rev-vdW-DF2 run on β-Si3N4(0001) with 6.0 OH and 6.0 NH per nm², ordered monolayer of the silanetriol C11H26O3Si (O-H* + R-Si(OH)3 → O-Si(OH)2R* + H2O, R = undecyl), 4 molecules per nm², 2 per cell (remark: the silanes aren't cross-linked) finished: number of gauche defects in the tails = 0 per cell, mean molecule–substrate bond count = 1 per molecule, average distance from the adsorbate's Si to the surface O atoms it is bonded to = 1.65 Å
B2GP-PLYP-D3(BJ)//ωB97X-D3(BJ) run on gas-phase dissociation GeEtCl → GeCl + C2H5 (remark: not checked against measurements) finished: energy required to break the bond at T = 0 K = 2.53 eV
HSE06-D3(BJ)//r2SCAN+rVV10 run on Si(100)-(2×1):OH,H (1 OH + 1 H per dimer, all OH on one side of the row), reaction O-H* + AlCl3 → O-AlCl2* + HCl (first ligand exchange), simulation cell of area 1.18 nm² (remark: not checked against measurements) finished: E(pre-reaction complex) − E(surface) − E(gas-phase reactant) = -2.06 eV, reaction energy from separated reactants to separated products = -1.14 eV, reaction energy ΔE from non-interacting reactants to adsorbed products, desorption not included = -1.65 eV, ΔE for desorption of the volatile product = 0.51 eV
RPBE//rev-vdW-DF2 run on dissociation of adsorbed Nb(CH3)2 into Nb(CH2)(CH3)* and H* on Si-terminated NbSi2(10-12) (remark: a bond is so stretched that an adsorbate may be little more than its pieces) finished: barrier height from the adsorbed reactant to the transition state = 0.93 eV
HSE06 on r2SCAN geometries run on amorphous InGaZnO4 quenched at 3 K/ps, Ga atom (bonded to 5 O; 2.52 Å from the defect) at interstitial H (charge +1; as a hydroxyl; nearest metals Ga at 2.5 Å, Zn at 2.7 Å, Zn at 2.7 Å, In at 2.8 Å and Zn at 2.8 Å) (remark: such values missed their lab check; a learned potential made the glass) finished: ⁷¹Ga quadrupolar coupling constant C_Q = 27.0 MHz
r2SCAN+rVV10 run on wurtzite Al0.75Sc0.25N with Ga on 8.33% of the cation sites, (0001) film at -1% biaxial strain, one quasi-random Al32Sc12Ga4N48 cell finished: mean qB(Al) = 2.50 e, mean qB(Ga) = 1.64 e, mean qB(Sc) = 1.88 e, mean qB(N) = -2.27 e
ωB97X-D3(BJ) run on gaseous HfF2Cl⁻, singlet, anion of: chlorodifluorohafnium finished: energy of zero-point vibrations = 0.108 eV
PBEsol (partly with r2SCAN force constants) + T-matrix and Boltzmann transport run on carbon (C) in Fd-3m, no. 227, Gd_C defect, defect charge -1, concentration 1e20 cm⁻³, carrier-phonon scattering not included (remark: the same calculation in r2SCAN missed its lab check on dopants that give free carriers; from a small supercell, whose images affect the defect strongly) finished: average phonon-defect relaxation rate 1/τ at 4 THz, force-constant change only = 6.8 ns⁻¹, average phonon-defect relaxation rate 1/τ at 6 THz, force-constant change only = 98 ns⁻¹, average phonon-defect relaxation rate 1/τ at 8 THz, force-constant change only = 870 ns⁻¹, average phonon-defect relaxation rate 1/τ at 12 THz, force-constant change only = 120 ns⁻¹, average phonon-defect relaxation rate 1/τ at 16 THz, force-constant change only = 180 ns⁻¹, average phonon-defect relaxation rate 1/τ at 24 THz, force-constant change only = 130 ns⁻¹